crystal	system	theory	remark	vibrational frequency in the harmonic approximation [cm-1]
α-cristobalite SiO$_2$(101) slab bearing 4.9 single silanols (≡Si-OH) per square nanometer of surface	band of the Si-O stretch of OH bonded to Si and Sn (one mode per cell) at the reacting site before the step Sn-O-H* + HfCl4 → Sn-O-HfCl3* + HCl (earlier: SnCl4 binds at O-H and loses Cl as HCl, then H2O replaces the grafted group's Cl with OH, releasing HCl (three times)), 1.6 nm² cell	r2SCAN+rVV10	such values missed their lab check in r2SCAN+rVV10	828